compound, case, method, remark, highest occupied level of the slab's upper half (relative to vacuum) [eV], lowest unoccupied level of the slab's upper half (relative to vacuum) [eV]
"rearranged, initially bare monoclinic ZrO2(001) surface at an adsorbed HF coverage of 2.8 nm⁻²", 1.07 nm² supercell, HSE06//r²SCAN+rVV10, "a rebuilt layer, which a real surface needn't reach", -8.39, -2.70
Si(111) terminated with 1 ML H (one per top Si atom) and carrying an extra 3.5 H/nm², 1.15 nm² supercell, r²SCAN+rVV10, "a rebuilt layer, which a real surface needn't reach; this method missed its lab check on level shifts", -4.95, -3.58